First-principles data

Q: What does PBEsol give for a (100)-oriented surface of GaIr2Ti8 in #12 (11.3 Å thick film)?
A: The work function Φ is 4.15 eV.

Task: estimate the PBEsol result for NbTiSi2As2 in #99.
Answer: DOS within ~0.4 eV of EF 0.303 states/eV per atom

Task: estimate the PBEsol result for substitutional As on the Si site (AsSi) (site 2 of 2) in CaSi3 in #139 (1 of 48 replaced).
Answer: DOS within ~0.4 eV of EF 0.346 states/eV per atom

Q: What does r2SCAN+SOC give for substitutional Sb on the Ge site (SbGe) in AuLaSrGe in #216 (1 of 8 replaced)?
A: The DOS within ~0.4 eV of EF is 0.416 states/eV per atom.

Q: What does PBEsol give for substitutional Si on the Au site (SiAu) in L10 CuAu (1 of 16 replaced)?
A: The substitution energy is 0.14 eV.

Q: What does PBEsol give for a (101)-oriented surface of AgTaHf in #129 (12.8 Å thick film)?
A: The calculated band gap is 0.00 eV.

Task: estimate the HSE06 result for a neutral Co-on-Si antisite (next to 5 Co, 2 Fe and 6 Si) in FeCo3Si4 in R3 (32-atom cell).
Answer: DOS within ~0.4 eV of EF 0.119 states/eV per atom, spin polarisation near the Fermi level 77.98 %, total magnetization of the cell 13 μ_B and highest spin moment of any atom 2.008 μ_B

Q: What does HSE06 give for a (100)-oriented surface of AgLaSrSe3 in #11 (15.3 Å thick film)?
A: The calculated Eg^dir is 2.109 eV.

Task: estimate the PBEsol result for Pd4La3SrAs4 in #12.
Answer: DOS within ~0.4 eV of EF 0.276 states/eV per atom, Hill-averaged shear modulus GH 39.28 GPa, Young's modulus (Voigt–Reuss–Hill average) 103.5 GPa, highest Γ-point phonon frequency of the simulation cell 228.6 1/cm, ΔE_mix vs. P63/mmc LaPdAs and P63/mmc SrPdAs -11.98 meV/atom and Voigt-Reuss-Hill Poisson ratio ν_VRH 0.317

Task: estimate the r2SCAN result for substitutional Si on the N site (SiN) in Hf2N2Se in #194 (1 of 16 replaced).
Answer: total magnetization of the cell 1 μ_B and highest spin moment of any atom 0.214 μ_B

Q: What does PBEsol give for BiCaS2Br in #12?
A: The transverse wave speed cT in a polycrystalline solid is 1.942 km s⁻¹ and the θD from the mean sound velocity is 216.0 K.

Task: estimate the r2SCAN result for Fe2CoNi9 in P4/mmm.
Answer: DOS within ~0.4 eV of EF 0.772 states/eV per atom, spin polarisation near the Fermi level -65.36 % and highest spin moment of any atom 3.194 μ_B

Q: What does HSE12 give for substitutional Ag on the Mo site (AgMo) in scheelite-type strontium molybdate (1 of 4 replaced) (remark: doubtful)?
A: The calculated widest DOS gap near the Fermi level EF is 2.109 eV.

Task: estimate the BLYP result for a (110)-oriented surface of VNiO4 in #15 (4.5 Å thick film).
Answer: calculated band gap 0.00 eV

Task: estimate the PBEsol result for Hf11TiN16 in Pm.
Answer: volume 11.7 Å³/atom

Task: estimate the MS-PBEl result for a (010)-oriented surface of AuPtCa2 in #38 (7.8 Å thick film).
Answer: DOS within ~0.2 eV of EF 0.391 states/eV per atom

Q: What does PBEsol give for substitutional Sn on the Ir site (SnIr) in Al3Ir in #194 (Sn doping level: 5.56%)?
A: The a is 4.294 Å, the unit cell dimension c is 7.736 Å, the average distance from the dopant site to its 11 nearest neighbors is 2.868 Å and the relative change in mean atomic volume is 1.221 %.

Q: What does PBEsol give for substitutional H on the O site (HO) in BiCuO2 in #71 (1 of 16 replaced)?
A: The substitution energy is 3.06 eV.

Q: What does optB88-vdW give for a neutral Zn-site vacancy (VZn) in 2H-zinc sulfide (36 atoms per supercell) (remark: doubtful: the moment doesn't fit the electron count, so bands are partly filled on this k-mesh)?
A: The total magnetization of the cell is 1.231 μ_B and the highest spin moment of any atom is 0.233 μ_B.

Task: estimate the r2SCAN result for RhIrFe6Ti8 in #139 (remark: doubtful).
Answer: crystallographic density Dx 7.737 g/cm³, avg. NN distance rNN 2.572 Å, a 4.239 Å, unit cell dimension c 24.20 Å, Rh–neighbour distance averaged over the 14 closest atoms 2.822 Å and Ir–neighbour distance averaged over the 14 closest atoms 2.822 Å

Task: estimate the vdW-DF result for PbCd5Sn4Se2Te8 in #38.
Answer: calculated band gap 0.00 eV

Q: What does PBEsol give for YSc2InN4 in P2/m?
A: The volume is 12.3 Å³/atom.

Task: estimate the r2SCAN result for the (110) surface of Mn2CoAl in P4mm (4.0 Å film).
Answer: surface formation energy 1.71 J m⁻²

Task: estimate the PBEsol result for PdBa2Ge in #160 (remark: without LO-TO splitting).
Answer: highest-frequency Γ mode without LO–TO splitting 182 1/cm

Q: What does HSE06 give for substitutional W on the Nb site (WNb) in AuNb3 in #223 (1 of 24 replaced) (remark: doubtful: the cells may differ in a second way, such as a distortion that only some of them made, so their differences needn't come from the stated change)?
A: The substitution energy is 0.70 eV.

Q: What does HSE12s give for a (110)-oriented surface of FeCo in #221 (7.9 Å thick film) (remark: doubtful)?
A: The work function Φ is 4.82 eV.

Q: What does PBEsol give for SrMg2Rh2 in P4/mbm?
A: The volume is 18.5 Å³/atom.

Task: estimate the HSE06 result for GaCs3F6 in #148.
Answer: E_f -2.90 eV per atom

Task: estimate the r2SCAN result for a neutral Ag-site vacancy (VAg) (site 3 of 3) in Al5Ag3 in #99 (32 atoms per supercell).
Answer: average outward displacement of the defect's nearest neighbors -0.035 Å and maximum displacement of a host atom from its unrelaxed position 0.077 Å

Task: estimate the HSEsol result for a freestanding sheet of Hf2S2SeTe in #6 (1-layer).
Answer: calculated band gap 0.43 eV

Q: What does r2SCAN give for the (010) surface of Sr2PdO4 in Pbam (4.9 Å film)?
A: The surface formation energy is 1.59 J m⁻².

Q: What does PBEsol give for O substituting for F (1-fold site) in CsSbF4 in C2 (1 in 16)?
A: The total magnetization of the cell is 1 μ_B and the highest spin moment of any atom is 0.194 μ_B.